Calculated properties

compound & space group & theory & E$_{form}$ [eV atom⁻¹] & experiment \\
\hline
ScOF & P$\bar{6}$m2 & r2SCAN meta-GGA & -3.86 & - \\
NbS$_{4}$ & P4/mcc & r2SCAN meta-GGA & -0.65 & - \\
C$_{2}$Te & R$\bar{3}$m & r²SCAN+rVV10 & 0.05 & - \\
Zr$_{5}$Ta$_{2}$Nb$_{5}$O$_{5}$N$_{15}$ & Cm & r2SCAN meta-GGA & -1.87 & - \\
ordered TaNb$_{2}$Ga$_{0.5}$Al$_{1.5}$ & Immm & r²SCAN+rVV10 & -0.37 & - \\
Nb$_{2}$N & I4$_{1}$/amd & DFT (PBEsol) & -0.97 & Nb2N (hexagonal, P63/mmc): formation enthalpy -61.1 kcal/mol, or -0.883 eV/atom \\
Cu2HfO3 & P63cm & r²SCAN+U & -2.15 & - \\
InSnS2 & P4/mmm & r²SCAN+rVV10 & -0.48 & - \\
BeGaNS & R3m & r2SCAN meta-GGA & -0.88 & - \\
InVO$_{4}$ & P2$_{1}$/m & r²SCAN+U & -2.14 & - \\
ScGaNb2O8 & P2 & r2SCAN meta-GGA & -2.95 & - \\
NbOBr$_{2}$ & C2 & vdW-DF-cx & -1.61 & - \\